Simulation summary

When Mg3NiRh2 in Cmmm is calculated with PBEsol, the D_calc is 6.52 g/cm^3, the decomposition energy (negative if stable) is 21 meV atom⁻¹ and the density of states at the Fermi level is 0.47 per eV per atom.
We ran PBEsol on La₃Rh₄Ge₄ in Immm and found that its shear modulus G is 44 GPa and its Young modulus is 117 GPa.
Experimentally, Cu2CdSiS4 (Pmn21) has a density of 4.27 g/cm³ (orthorhombic, X-ray density). We ran r²SCAN+rVV10 on wurtzite-stannite Cu₂CdSiS₄ and found that its D_calc is 4.35 g/cm^3, its decomposition energy (negative if stable) is -16 meV atom⁻¹ and its atomisation energy per atom is 3.98 eV per atom.
We ran r2SCAN on Y₂Tc₃Os in P6₃/mmc and found that its bulk modulus K is 188 GPa.
When Y₂MnFeO₆ in P2₁/c is calculated with r²SCAN+U, the D_calc is 5.64 g/cm^3 and the decomposition energy (negative if stable) is 8 meV atom⁻¹.
We ran isotropic Eliashberg theory in PBEsol on NiPdSi₂ in P2₁/m and found that its isotropic Eliashberg Tc is 0.0 K.
We ran r²SCAN+rVV10 on Sr3Sb2Te2S4 in R-3m and found that its average volume per atom is 28.6 Å³ per atom.
We ran r2SCAN on CaAs₂ in I4₁22 and found that its D_calc is 3.36 g/cm^3, its decomposition energy (negative if stable) is 204 meV atom⁻¹ and its atomisation energy per atom is 3.28 eV per atom.